InPS (P21/m)
functional: DFT-LDA
formation energy from the elements: -0.4 eV/atom

AgNCO (#63)
functional: r²SCAN+D3(BJ)
formation energy from the elements: 0.4 eV/atom

Hg2SiSeS3 (#1)
functional: HSE06 hybrid DFT
formation energy from the elements: -0.4 eV/atom

TiIrGe (titanium iridium germanide) (#187)
functional: RPA@r²SCAN
formation energy from the elements: -0.7 eV/atom

KMg4Sb3 (R-3m)
functional: optB88-vdW
formation energy from the elements: -0.5 eV/atom

ordered Ga0.2Sc0.8N (#82)
functional: optPBE-vdW
formation energy from the elements: -1.5 eV/atom

ordered Hf0.25Ti0.75N (#47)
functional: r2SCAN meta-GGA
formation energy from the elements: -1.9 eV/atom

Hf2Ge (hafnium germanide) (#140)
functional: HSE06 hybrid DFT
remark: doubtful: it includes the strain energy of another functional's geometry
formation energy from the elements: -0.7 eV/atom

Zr6RuAlC4 (zirconium ruthenium aluminum carbide) (#187)
functional: rev-vdW-DF2
remark: doubtful: it includes the strain energy of another functional's geometry
formation energy from the elements: -0.8 eV/atom

intermetallic TiPtAu2 (#123)
functional: GGA-PBEsol
formation energy from the elements: -0.3 eV/atom

intermetallic SrIn3 (#166)
functional: r2SCAN meta-GGA
formation energy from the elements: -0.4 eV/atom

CaPtCuGe2 (I-4m2)
functional: LAK
formation energy from the elements: -0.5 eV/atom